First-principles data

formula & symmetry & case & method & remark & result \\
\hline
TaVRu$_2$ & Fm$\bar{3}$m, no. 225 & double counting: fixed, bands: r2scan, kelvin: 600 & r2SCAN+DMFT at 600 K with a fixed double counting, paramagnetic & - & paramagnetic DMFT band gap 0.0 eV; ratio of the DMFT effective mass to the band mass 1.50; DMFT-calculated electronic heat capacity coefficient per f.u. 21.9 mJ/(mol K²); largest long-lived local moment along one axis in paramagnetic DMFT 0.90 μB; highest DMFT-calculated instantaneous local moment along the quantization axis 2.04 μB \\
La$_4$H$_7$ & P$\bar{4}$3m, no. 215 & - & DFT-r2SCAN & the magnetic order is undecided & largest site-resolved magnetic moment 0.03 μB; saturation magnetisation μ_0M_s 0.04 T; magnitude of the spin polarisation P at the Fermi energy 5 % \\